Ag replacing Hg (Ag_Hg) (site 2 of 4) in MgCd₂Hg₄Te₇ (space group P1) (sublattice concentration 1/8) was studied in HSE, where its substitutional energy equals 0.88 eV.

Zr replacing Ti (Zr_Ti) in TiB₂ (space group P-3m1) (sublattice concentration 1/18) was studied in vdW-DF3-opt2, where its substitutional energy equals 0.65 eV.

Within GGA-PBEsol, Sb replacing Ge (Sb_Ge) (next to 1 S and 2 Se) in Ge₇S₃SeTe₃ (space group P1) (sublattice concentration 1/14) (remark: doubtful) is found to have a substitutional energy of 0.32 eV.

Within OFR2, Cd replacing Ge (Cd_Ge) in β-MoGe₂ (sublattice concentration 1/18) (remark: doubtful: it includes the strain energy of another functional's geometry) is found to have a substitutional energy of 1.44 eV.

Within HSE, Sr replacing Ba (Sr_Ba) in LiBaAs (space group P-6m2) (sublattice concentration 1/8) (remark: doubtful: it includes the strain energy of another functional's geometry) is found to have a substitutional energy of 0.15 eV.

B replacing Si (B_Si) in HP-clinoenstatite MgSiO₃ (sublattice concentration 1/8) was studied in LDA (remark: doubtful: it includes the strain energy of another functional's geometry), where its substitutional energy equals 3.82 eV.

Zn substituting for Cu in ScCuSnS3 (space group P21/m) (1 in 6) was studied in SevenNet-0 (machine-learned potential), where its substitutional energy equals -0.33 eV.

Within r²SCAN, a bismuth-on-aluminum substitution in AgAlS2 (space group No. 156) (1 of 9 replaced) is found to have a substitutional energy of 2.91 eV.

Within GGA-PBEsol, In replacing Si (In_Si) in CsCl-type RuSi (space group Pm-3m) (sublattice concentration 1/16) is found to have a substitutional energy of 2.16 eV.

C substituting for N (next to 2 Ge) in Y2ZnGeN4 (space group Pm) (1 in 16) was studied in r2SCAN+D3(BJ)-ATM, where its substitutional energy equals 2.54 eV.

Within LDA, Ca replacing Rb (Ca_Rb) in RbTe (space group Pbam) (sublattice concentration 1/16) (remark: doubtful: it includes the strain energy of another functional's geometry) is found to have a substitutional energy of -0.10 eV.

Within LDA, Si replacing Al (Si_Al) in AgAlSe₂ (space group P4₂/m) (sublattice concentration 1/8) (remark: doubtful: it includes the strain energy of another functional's geometry) is found to have a substitutional energy of 2.53 eV.

P substituting for Sb (next to 4 In) in In3Ga3As4Sb2 (space group Pmm2) (1 in 4) was studied in MS-PBEl (remark: doubtful: it includes the strain energy of another functional's geometry), where its substitutional energy equals -0.43 eV.

Within TM, Mn substituting for Ir in CeIrIn5 (space group P4/mmm) (1 in 4) (remark: doubtful: it includes the strain energy of another functional's geometry) is found to have a substitutional energy of 1.39 eV.

Al replacing Ti (Al_Ti) in A15 Ti₃Ir (space group Pm-3n) (sublattice concentration 1/24) was studied in vdW-DF3-opt2 (remark: doubtful: it includes the strain energy of another functional's geometry), where its substitutional energy equals -0.39 eV.

Rh replacing Sn (Rh_Sn) in alpha-SnS (sublattice concentration 1/16) was studied in r²SCAN, where its substitutional energy equals 1.24 eV.